r2SCAN gives Hf_Si–P_Si in beta-Si3N4 (in the q = -3 charge state) a Bader atomic charge at a single N site (distance to defect centre: 2.9 Å) of -2.15 e, a N Bader charge (mean of 2 atoms, 3.4 Å from defect centre) of -2.30 e, a Bader atomic charge at a single N site (distance to defect centre: 3.5 Å) of -2.23 e, a Bader atomic charge at a single Si site (distance to defect centre: 3.6 Å) of 3.08 e, a Bader atomic charge at a single Si site (distance to defect centre: 3.7 Å) of 3.08 e and a Bader atomic charge at a single Si site (distance to defect centre: 3.9 Å) of 3.07 e.
r2SCAN on r2SCAN+rVV10 geometries predicts that an N atom (bonded to 2 C and Hf; one of 2 alike) of intact adsorbed Hf(NMe2)4 on HfO2(001) (monoclinic, clean surface) (adsorbed at an areal density of 0.95/nm²) (remark: the surface is metastable, as it has a lower form; partly dissociated, with a bond stretched by over 18%; includes a rearrangement of the slab) has a ground-state Bader charge of N of -1.27 e, a Bader charge on core-ionised N, counting the hole's positive charge of -1.19 e and an increase in the adsorbate's Bader electron population with the core hole (an overestimate of the charge transfer) of 0.17.